Calculated properties

At the DFT-r2SCAN level, Si on Ga's site in zinc-blende GaP (space group F-43m) (charge +1) shows a Si–P distance to the 4 nearest P neighbors of 2.28 Å and a force constant k of the Si–P stretch (4 nearest P atoms) of 7.1 eV/Å².